DFT results

formula	space group	system	theory	density of states N(E) averaged over approximately EF ± 0.2 eV [states/eV per atom]	strain-induced change in total energy [meV/atom]	average of the two in-plane principal stresses (tension taken as positive) [GPa]
Rh₂Cu₃	R-3m	+0.5% biaxial strain parallel to (0001)	HSE03	0.672	0.698	1.684